| crystal | symmetry | experimental value | theory | result |
|---|---|---|---|---|
| BH4I3Li4 | P63mc | - | r2SCAN | theoretical density 2.86 g/cm³; E_coh 3.00 eV per atom |
| KInTe2 | I4/mcm | - | r2SCAN+rVV10 | theoretical density 5.01 g/cm³; E_hull (compound itself excluded from the hull) -95 meV atom⁻¹; E_coh 3.03 eV per atom |
| Ba2MgGe2 | P4/mbm | - | r2SCAN | theoretical density 4.73 g/cm³; E_hull (compound itself excluded from the hull) 196 meV atom⁻¹; E_coh 3.19 eV per atom; D(E_F) 0.65 per eV per atom |
| CdMgRh | I4mm | - | r2SCAN | theoretical density 7.83 g/cm³; E_hull (compound itself excluded from the hull) 40 meV atom⁻¹; E_coh 3.06 eV per atom; D(E_F) 0.28 per eV per atom |
| Hg6K2S7 | P-421m | density 6.43 g/cm³ (X-ray density) | r2SCAN | theoretical density 6.27 g/cm³; E_hull (compound itself excluded from the hull) 4 meV atom⁻¹; E_coh 2.19 eV per atom |
| AuCl4Cu | C2/c | - | optB86b-vdW | theoretical density 4.39 g/cm³ |
| Cl2PZr2 | P63/mmc | - | r2SCAN+rVV10 | theoretical density 4.56 g/cm³; E_hull (compound itself excluded from the hull) 99 meV atom⁻¹; E_coh 5.38 eV per atom; D(E_F) 0.41 per eV per atom |
| ScSi6Th3 | P6/mmm | - | r2SCAN | theoretical density 6.75 g/cm³; E_coh 5.57 eV per atom; D(E_F) 0.406 per eV per atom |
| LiMnP | P4/nmm | density 3.05 g/cm³ (LiMnP type, measured density) | r2SCAN | theoretical density 3.14 g/cm³; E_hull (compound itself excluded from the hull) -109 meV atom⁻¹; E_coh 3.50 eV per atom |
| TeO2 (tellurium dioxide) | Fdd2 | TeO2 (P41212): cohesive energy 3.57 eV per atom (heats of formation); TeO2 (α (paratellurite), P41212): density 6 g/cm³ (single crystal) | r2SCAN | theoretical density 5.53 g/cm³; E_coh 3.69 eV per atom |
| ordered TeIBr | I-4 | - | r2SCAN+D4 | theoretical density 4.39 g/cm³; E_hull (compound itself excluded from the hull) 67 meV atom⁻¹ |
| B4Fe4Zn | P-4m2 | - | r2SCAN | theoretical density 6.99 g/cm³; E_hull (compound itself excluded from the hull) 25 meV atom⁻¹; E_coh 5.20 eV per atom; D(E_F) 0.40 per eV per atom |
| MnPt5As | P4/mmm | - | r2SCAN | theoretical density 16.59 g/cm³; E_hull (compound itself excluded from the hull) -6 meV atom⁻¹; E_coh 5.36 eV per atom; D(E_F) 0.40 per eV per atom |
| HgS2Sr | C2/m | - | r2SCAN | theoretical density 5.10 g/cm³; E_hull (compound itself excluded from the hull) 56 meV atom⁻¹ |
| LaPS4 | I41/acd | - | r2SCAN+rVV10 | theoretical density 3.35 g/cm³; E_hull (compound itself excluded from the hull) -131 meV atom⁻¹; E_coh 4.68 eV per atom |
| InSCl | P21/m | - | vdW-DF3-opt2 | theoretical density 4.11 g/cm³; E_hull (compound itself excluded from the hull) 32 meV atom⁻¹ |